Simulation summary

LAK with a full core hole on r²SCAN geometries run on amorphous InGaZnO4 of low density (4.75 g/cm³), O atom (of a hydroxyl; neighbours Zn at 2.05 Å (which has 4 O), In at 2.10 Å (5 O), Zn at 2.10 Å (4 O); H at 1.042 Å; 1.04 Å from the defect) at interstitial H (charge +1; as a hydroxyl; nearest metals Zn at 2.5 Å, In at 2.6 Å, Ga at 2.6 Å, Zn at 2.6 Å and Zn at 2.8 Å) (remark: such values missed their lab check; a learned potential made the glass; includes a lasting rearrangement of the glass) finished: O K-edge NEXAFS onset shift referenced to the same atom without the defect = 1.22 eV, defect-induced shift of the same atom's O K-edge absorption centroid = 1.21 eV